Formula & Symmetry & Functional & Formation energy [eV/atom] \\
\hline
In2GaAlN4 & Pm & PET-OMAD-S (machine-learned potential) & -0.50 \\
Rb$_2$LiRhCl$_6$ & P$\bar{3}$m1 & PET-MAD-S 1.6 (machine-learned potential) & -1.74 \\